An In atom (bonded to 5 O; 2.85 Å from the defect) at interstitial H (charge +1; as a hydroxyl; nearest metals In at 2.5 Å, In at 2.6 Å, In at 2.7 Å, In at 2.8 Å and Zn at 2.9 Å) in amorphous oxide of In and Zn in the atomic ratio 5:1 was studied in HSE06 on r2SCAN geometries (remark: such values missed their lab check, which had only other elements; a learned potential made the glass), where its quadrupole coupling C_Q of ¹¹⁵In equals 314 MHz.